Calculated properties

Within r²SCAN+rVV10, Tl5Ag3(P2S6)2 (space group C2/c) is found to have a G-modulus of 10 GPa and a modulus of elasticity in tension of 26 GPa.
Within r²SCAN+rVV10, the Ag8Cd3AuGe4Te12Se4 (201) surface (space group Cm) is found to have a surface energy of 0.45 J/m2.
Within HSE06, CaP (space group P-62m) is found to have a computed minimum direct band gap of 1.74 eV.
Within HSE06+D3, BiInO4 (space group P2_1/c) is found to have a formation energy of -1.17 eV per atom.
Within r²SCAN, the YAlSe3 (100) surface (space group Pm) (remark: may be polar) is found to have a surface energy of 0.35 J/m2.
MgW15Rh48 (space group Fmm2) was studied in r²SCAN, where its net magnetization equals 0.00 μ_B/atom.
Within r²SCAN+rVV10, the Sr3Ir (041) surface (space group Cmcm) is found to have a surface energy of 0.44 J/m2.
Sr5O4 (space group I4/m) was studied in the study of doping limits (r²SCAN, against HSE06's band edges), where its depth of the n-type pinning level below the bottom of the conduction band equals 0.44 eV, its p-type Fermi level limit above Ev equals -0.49 eV and its minimum of the electron and hole doping limits equals -0.49 eV.
Within r²SCAN, Heusler Ru2MnSi (space group Fm-3m) is found to have a computed band gap Eg of 0.00 eV.
The (011) surface of Pt4Te3Cl4 (space group P-1) was studied in r²SCAN+rVV10, where its semi-local DFT electron affinity (EA) equals 5.17 eV and its semi-local DFT ionization potential (IP) equals 5.64 eV.
Within the study of a defect (r²SCAN, along one configuration coordinate), a Cr dopant on a Nb site (CrNb) in Wadsley–Roth Nb12WO33 is found to have a FWHM of the defect emission band at room temperature of 0.69 eV and a total Huang-Rhys (HR) factor of the defect centre of 15.2.
the Pd3B (001) surface (space group Pnma) was studied in r²SCAN, where its r2SCAN molecular adsorption energy of H2O equals -0.50 eV.
Within r²SCAN+rVV10, Dy2SbSe (space group R-3m) is found to have a G-modulus of 47 GPa and a modulus of elasticity in tension of 117 GPa.
Within r²SCAN, Fe3Pt4Ga (space group P4/mmm) is found to have a net magnetization of 1.36 μ_B/atom.
Within r²SCAN, the LaZn2Al2 (112) surface (space group I4/mmm) (remark: on (112), C next to Al, O to Al and La) is found to have a r2SCAN activation energy for dissociation of adsorbed CO2 of 0.45 eV.
the V2SiO5 (112) surface (space group I4_1/amd) was studied in r²SCAN, where its surface energy equals 1.55 J/m2.
Within r²SCAN+U+rVV10, the Cs2NaMoCl6 double perovskite (111) surface (space group Fm-3m) (remark: may be polar) is found to have a surface energy of 0.50 J/m2.
the Ni2N (100) surface (space group P4/mmm) (spin-paired calculation) was studied in r²SCAN, where its work function Φ equals 5.14 eV.
Within r²SCAN+rVV10, Cs2GaF5 (space group P4/mmm) is found to have a volume of 20.9 A^3/atom.
Na2CdF4 (space group Pbam) was studied in r²SCAN+rVV10, where its formation energy equals -2.76 eV per atom.
Interstitial F (F_i) in Fe3Pd (space group Fm-3m) was studied in r²SCAN, where its ΔV on adding one F atom equals 14.2 Å^3 and its Δμ_tot of the cell upon incorporation of a single F atom equals -0.01 μ_B.
Hf2Zn (space group I4/mmm) was studied in r²SCAN+rVV10, where its G-modulus equals 67 GPa and its modulus of elasticity in tension equals 170 GPa.
Within r²SCAN+U, Li2MnW2O8 (space group P-1) is found to have a maximum on-site magnetic moment of 4.18 μ_B, a net magnetization of 0.00 T and a ferromagnetic stabilization energy relative to the lowest competing magnetic order of -3 meV per magnetic atom.
Within r²SCAN, interstitial He (He_i) in Gd2Hf2O7 (space group Fd-3m) is found to have a binding energy (BE) of one additional He atom of -1.04 eV, a ΔV on adding one He atom of 3.2 Å^3 and a Δμ_tot of the cell upon incorporation of a single He atom of 0.00 μ_B.